First-principles data

Compound & Symmetry & Functional & Energy of formation [eV per atom] & measured \\
\hline
Sr$_{2}$MnFeO$_{6}$ & P4/mmm, tetragonal & r²SCAN & -2.4 & - \\
tetragonal CsPb2Cl5 & I4/mcm & r2SCAN+rVV10 & -1.7 & - \\
UHfN$_{2}$ & R$\bar{3}$m, rhombohedral & r²SCAN & -1.8 & - \\
UIn5 & Cmmm & r²SCAN & -0.1 & - \\
K$_{2}$NiAs$_{2}$ & Cmcm, orthorhombic & r2SCAN+rVV10 & -0.5 & - \\
Rb$_{2}$ZrF$_{6}$ & Cmcm, orthorhombic & r²SCAN & -3.7 & - \\
LuOsB$_{4}$ & Cmmm, orthorhombic & r²SCAN & -0.6 & - \\
LuMoRu$_{2}$ & Fm$\bar{3}$m, cubic & r2SCAN+rVV10 & -0.1 & - \\
BN & F-43m & HSE06+D3 & -1.4 & formation enthalpy -266.8 kJ/mol (cubic (c-BN), 298 K, fluorine combustion calorimetry) \\
Cs2ICl & Fm-3m & r2SCAN+rVV10 & -2.0 & - \\
La2Pt2In & P4/mbm & r²SCAN & -1.2 & - \\
RbBiSc$_{2}$O$_{6}$ & R$\bar{3}$, rhombohedral & r²SCAN & -2.5 & - \\